DFT results

Compound	System	Method	Remark	Result
amorphous SiO2 with 4.1 OH per nm²	reaction Ru(PhEt)(Et-chd) → Ru(PhEt)* + Et-chd (Ru(PhEt)(Et-chd) = (1-ethyl-1,4-cyclohexadiene)(ethylbenzene)ruthenium) at a full inhibitor layer of acetic acid (bound by AcOH + OH* → C2H3O2* + H2O; 3.4 per nm²), less one molecule per cell,, 1.45 nm² cell, gas at 10 Pa	transition-state theory on optB88-vdW//r2SCAN+rVV10	not checked against measurements; crowded by its periodic images; from a constrained structure, not a true saddle; one patch of a glass that a learned potential made; the constraint may raise the top; the slab has a lower form; the true top may be higher; with estimated vibrations	Arrhenius activation energy referenced to the adsorbed state at 250 °C 2.44 eV; log10 of the first-order rate constant for reaction of the adsorbed species, in s⁻¹, at 250 °C -10.5
amorphous Si₃N₄ with surface densities of 4.3 NH₂ and 4.3 NH per nm²	reaction N-H* + HfCpCl3 → N-Hf(C5H5)Cl2* + HCl (HfCpCl3 = trichloro(cyclopentadienyl)hafnium) at a full inhibitor layer of acetylacetone (enol) (bound by Hacac + NH2* → C5H7O2* + NH3; 3.4 per nm²), less one molecule per cell,, 1.16 nm² cell, gas at 10 Pa	transition-state theory on HSE06-D3(BJ)//r2SCAN+rVV10	not checked against measurements; from a constrained structure, not a true saddle; its edge-sharing tetrahedra may be unusually reactive; one patch of a glass that a learned potential made; the slab has a lower form; with estimated vibrations	Arrhenius activation energy referenced to the adsorbed state at 250 °C 2.17 eV; log10 of the first-order rate constant for reaction of the adsorbed species, in s⁻¹, at 250 °C -7.8; base-10 logarithm of the reactive sticking coefficient, 250 °C -19.3
bare W(110) slab	reaction MoCl5 → MoCl4* + Cl* at a full inhibitor layer of benzaldehyde (bound by benzaldehyde → C7H5O* + ½ H2; 2.0 per nm²), less one molecule per cell,, 1.48 nm² cell, gas at 10 Pa	transition-state theory on r2SCAN+rVV10	not checked against measurements; with estimated vibrations	Arrhenius activation energy referenced to the adsorbed state at 400 °C 0.41 eV; log10(A / s⁻¹) for the reaction from the adsorbed state at 400 °C 13.2; log10 of the first-order rate constant for reaction of the adsorbed species, in s⁻¹, at 400 °C 10.1; log10 of the backward rate constant (s⁻¹) at 400 °C 9.9; log10 of the forward rate per site in s⁻¹ at 400 °C, ignoring the reverse reaction 4.1
amorphous Al2O3 with 7.2 OH per nm²	reaction [C4H12NSi]* + Mo(PhEt)2 → [C4H12NSi]Mo(PhEt)* + PhEt (Mo(PhEt)2 = bis(ethylbenzene)molybdenum) at a full inhibitor layer of bis(dimethylamino)dimethylsilane (bound by SiMe2(NMe2)2 + H* → SiC4H12N* + C2H7N; 1.8 per nm²), 1.11 nm² cell, gas at 10 Pa	transition-state theory on rev-vdW-DF2//r2SCAN+rVV10	not checked against measurements; crowded by its periodic images; from a constrained structure, not a true saddle; one patch of a glass that a learned potential made; the slab has a lower form; with estimated vibrations	Arrhenius activation energy referenced to the adsorbed state at 250 °C 2.03 eV; log10 of the first-order rate constant for reaction of the adsorbed species, in s⁻¹, at 250 °C -7.4